Calculated properties

Calculations on Ta8C7 [Fm-3m] with r2SCAN yield a net magnetic moment of 0.0 μB per atom.